Within r2SCAN+U shifted to the HSE06 gap, monoclinic Li2CuNiF6 (P2_1/c) is found to have a refractive index at long wavelengths of 1.49, an electronic permittivity of 2.23, a refractive index at 589 nm of 1.50, a birefringence at long wavelengths of 0.048, a birefringence at 589 nm of 0.053 and a Abbe number of 66. trigonal MgIrTlH6 (P312) was studied in r2SCAN shifted to the HSE06 gap + SOC, where its refractive index at long wavelengths equals 2.24, its electronic permittivity equals 5.02, its refractive index at 589 nm equals 2.36, its birefringence at long wavelengths equals 0.168, its birefringence at 589 nm equals 0.207 and its onset of direct absorption at 1 per μm equals 3.46 eV. cubic RbLi3Cd4F12 (Im-3) was studied in r2SCAN shifted to the HSE06 gap, where its refractive index at long wavelengths equals 1.50, its electronic permittivity equals 2.26, its refractive index at 589 nm equals 1.51, its Abbe number equals 72, its onset of direct absorption at 1 per μm equals 6.75 eV and its theoretical onset above band gap equals 1.12 eV. δ-cadmium(II) iodate was studied in r2SCAN+rVV10 shifted to the HSE06 gap, where its refractive index at long wavelengths equals 2.03, its electronic permittivity equals 4.11, its refractive index at 589 nm equals 2.08, its birefringence at long wavelengths equals 0.036, its birefringence at 589 nm equals 0.041 and its Abbe number equals 25. trigonal CsAu3Se2 (P-3m1) was studied in r2SCAN shifted to the HSE06 gap + SOC, where its refractive index at long wavelengths equals 2.57, its electronic permittivity equals 6.60, its refractive index at 589 nm equals 2.86, its birefringence at long wavelengths equals 0.151, its birefringence at 589 nm equals 0.271 and its onset of direct absorption at 1 per μm equals 2.42 eV. Within r2SCAN shifted to the HSE06 gap, Sr2VN3 (Cmcm) is found to have a refractive index at long wavelengths of 2.52, an electronic permittivity of 6.35, a refractive index at 589 nm of 2.86, a birefringence at long wavelengths of 0.050, a birefringence at 589 nm of 0.354 and an onset of direct absorption at 1 per μm of 1.92 eV. Ba2CrWO6 (I4/mmm) was studied in r2SCAN+U shifted to the HSE06 gap, where its refractive index at long wavelengths equals 2.24, its electronic permittivity equals 5.00, its refractive index at 589 nm equals 2.38, its birefringence at long wavelengths equals 0.105, its birefringence at 589 nm equals 0.124 and its onset of direct absorption at 1 per μm equals 2.28 eV. Within r2SCAN shifted to the HSE06 gap + SOC, orthorhombic Cs2NaInBi2 (Ibam) is found to have a refractive index at long wavelengths of 3.37, an electronic permittivity of 11.4, a refractive index at 589 nm of 3.14, a birefringence at long wavelengths of 0.559, a birefringence at 589 nm of 0.402 and an onset of direct absorption at 1 per μm of 0.56 eV. Within r2SCAN+rVV10 shifted to the HSE06 gap, monoclinic KNdSiSe4 (P2_1) is found to have a refractive index at long wavelengths of 2.33, an electronic permittivity of 5.42, a refractive index at 589 nm of 2.46, a birefringence at long wavelengths of 0.096, a birefringence at 589 nm of 0.127 and a Abbe number of 13. monoclinic Cs2Cd2Te2S (C2/m) was studied in r2SCAN+rVV10 shifted to the HSE06 gap, where its refractive index at long wavelengths equals 2.31, its electronic permittivity equals 5.34, its refractive index at 589 nm equals 2.52, its birefringence at long wavelengths equals 0.098, its birefringence at 589 nm equals 0.173 and its onset of direct absorption at 1 per μm equals 2.61 eV. Within r2SCAN+U shifted to the HSE06 gap, FePa(PO4)2 (P-1) is found to have a refractive index at long wavelengths of 1.75, an electronic permittivity of 3.07, a refractive index at 589 nm of 1.77, a birefringence at long wavelengths of 0.047, a birefringence at 589 nm of 0.057 and a Abbe number of 41. Within r2SCAN+U shifted to the HSE06 gap, triclinic Fe7O8 (P-1) is found to have a refractive index at long wavelengths of 2.32, an electronic permittivity of 5.39, a refractive index at 589 nm of 2.26, a birefringence at long wavelengths of 0.170, a birefringence at 589 nm of 0.391 and an onset of direct absorption at 1 per μm of 1.49 eV. Within r2SCAN+U shifted to the HSE06 gap, mullite-type BiMn2O5 is found to have a refractive index at long wavelengths of 2.53, an electronic permittivity of 6.39, a refractive index at 589 nm of 2.73, a birefringence at long wavelengths of 0.154, a birefringence at 589 nm of 0.189 and an onset of direct absorption at 1 per μm of 2.73 eV. Within r2SCAN+rVV10 shifted to the HSE06 gap, monoclinic Tl2CuHgBr6 (C2/m) is found to have a refractive index at long wavelengths of 2.24, an electronic permittivity of 5.02, a refractive index at 589 nm of 1.75, a birefringence at long wavelengths of 0.126, a birefringence at 589 nm of 1.217 and an onset of direct absorption at 1 per μm of 1.91 eV. Within r2SCAN+rVV10 shifted to the HSE06 gap, orthorhombic silicon diphosphide (Pbam) is found to have a refractive index at long wavelengths of 3.01, an electronic permittivity of 9.06, a refractive index at 589 nm of 3.34, a birefringence at long wavelengths of 0.218, a birefringence at 589 nm of 0.224 and an onset of direct absorption at 1 per μm of 2.19 eV. Within r2SCAN shifted to the HSE06 gap, rhombohedral La6TeO12 (R-3) is found to have a refractive index at long wavelengths of 1.96, an electronic permittivity of 3.85, a refractive index at 589 nm of 2.00, a birefringence at long wavelengths of 0.014, a birefringence at 589 nm of 0.014 and a Abbe number of 39. Within r2SCAN+rVV10 shifted to the HSE06 gap, C6H18CaN2O7 (C2/c) is found to have a refractive index at long wavelengths of 1.55, an electronic permittivity of 2.42, a refractive index at 589 nm of 1.57, a birefringence at long wavelengths of 0.111, a birefringence at 589 nm of 0.117 and a Abbe number of 67. orthorhombic KLuMnS3 (Cmcm) was studied in r2SCAN shifted to the HSE06 gap, where its refractive index at long wavelengths equals 2.17, its electronic permittivity equals 4.73, its refractive index at 589 nm equals 2.28, its birefringence at long wavelengths equals 0.192, its birefringence at 589 nm equals 0.250 and its Abbe number equals 14. monoclinic CuFeAsO6 (C2/c) was studied in r2SCAN+U shifted to the HSE06 gap, where its refractive index at long wavelengths equals 2.78, its electronic permittivity equals 7.70, its refractive index at 589 nm equals 3.36, its birefringence at long wavelengths equals 0.249, its birefringence at 589 nm equals 0.504 and its onset of direct absorption at 1 per μm equals 2.17 eV. Within r2SCAN+rVV10 shifted to the HSE06 gap, monoclinic Zn3SbI3 (Pm) is found to have a refractive index at long wavelengths of 2.41, an electronic permittivity of 5.82, a refractive index at 589 nm of 2.63, a birefringence at long wavelengths of 0.015, a birefringence at 589 nm of 0.065 and an onset of direct absorption at 1 per μm of 2.53 eV. Cs2Li2SnCl6 (C2/m) was studied in r2SCAN+rVV10 shifted to the HSE06 gap, where its refractive index at long wavelengths equals 1.74, its electronic permittivity equals 3.04, its refractive index at 589 nm equals 1.79, its birefringence at long wavelengths equals 0.035, its birefringence at 589 nm equals 0.038 and its Abbe number equals 24. Rb2HfI4Br2 (I4/mmm) was studied in r2SCAN+rVV10 shifted to the HSE06 gap, where its refractive index at long wavelengths equals 2.01, its electronic permittivity equals 4.05, its refractive index at 589 nm equals 2.12, its birefringence at long wavelengths equals 0.054, its birefringence at 589 nm equals 0.078 and its Abbe number equals 12. orthorhombic Ba4BiSbO8 (Cmmm) was studied in r2SCAN shifted to the HSE06 gap, where its refractive index at long wavelengths equals 2.07, its electronic permittivity equals 4.28, its refractive index at 589 nm equals 2.14, its birefringence at long wavelengths equals 0.043, its birefringence at 589 nm equals 0.033 and its Abbe number equals 18. tetragonal RbPaSeS2 (P4/mmm) was studied in r2SCAN shifted to the HSE06 gap + SOC, where its refractive index at long wavelengths equals 2.68, its electronic permittivity equals 7.16, its refractive index at 589 nm equals 2.88, its birefringence at long wavelengths equals 0.122, its birefringence at 589 nm equals 0.126 and its onset of direct absorption at 1 per μm equals 1.55 eV. orthorhombic Sr(BH4)2 (strontium tetrahydroborate) (Pbcn) was studied in r2SCAN shifted to the HSE06 gap, where its refractive index at long wavelengths equals 1.61, its electronic permittivity equals 2.59, its refractive index at 589 nm equals 1.63, its birefringence at long wavelengths equals 0.023, its birefringence at 589 nm equals 0.025 and its Abbe number equals 46. Within r2SCAN+U shifted to the HSE06 gap, monoclinic Y2CoGeO6 (P2_1/c) is found to have a refractive index at long wavelengths of 1.99, an electronic permittivity of 3.95, a refractive index at 589 nm of 2.02, a birefringence at long wavelengths of 0.031, a birefringence at 589 nm of 0.033 and a Abbe number of 46. Within r2SCAN shifted to the HSE06 gap, monoclinic AgVOF4 (P2_1/c) is found to have a refractive index at long wavelengths of 1.90, an electronic permittivity of 3.61, a refractive index at 589 nm of 1.98, a birefringence at long wavelengths of 0.109, a birefringence at 589 nm of 0.123 and a Abbe number of 14. Within r2SCAN+U shifted to the HSE06 gap, orthorhombic Ba6Ni7F26 (Immm) is found to have a refractive index at long wavelengths of 1.56, an electronic permittivity of 2.45, a refractive index at 589 nm of 1.57, a birefringence at long wavelengths of 0.005, a birefringence at 589 nm of 0.006 and a Abbe number of 79. Within r2SCAN+rVV10 shifted to the HSE06 gap, Li2In2SiSe6 (Cc) is found to have a refractive index at long wavelengths of 2.41, an electronic permittivity of 5.82, a refractive index at 589 nm of 2.57, a birefringence at long wavelengths of 0.059, a birefringence at 589 nm of 0.079 and an onset of direct absorption at 1 per μm of 2.72 eV. K2Ti8O17 (C2/m) was studied in r2SCAN shifted to the HSE06 gap, where its refractive index at long wavelengths equals 2.07, its electronic permittivity equals 4.30, its refractive index at 589 nm equals 2.14, its birefringence at long wavelengths equals 0.161, its birefringence at 589 nm equals 0.179 and its Abbe number equals 23. rhombohedral Zn8O2(BO3)3(OH)3 (R32) was studied in r2SCAN shifted to the HSE06 gap, where its refractive index at long wavelengths equals 1.64, its electronic permittivity equals 2.69, its refractive index at 589 nm equals 1.66, its birefringence at long wavelengths equals 0.003, its birefringence at 589 nm equals 0.003 and its Abbe number equals 44. Within r2SCAN+rVV10 shifted to the HSE06 gap, rhombohedral CsLaIn2Cl6 (R3) is found to have a refractive index at long wavelengths of 1.86, an electronic permittivity of 3.45, a refractive index at 589 nm of 1.91, a birefringence at long wavelengths of 0.009, a birefringence at 589 nm of 0.010 and a Abbe number of 21.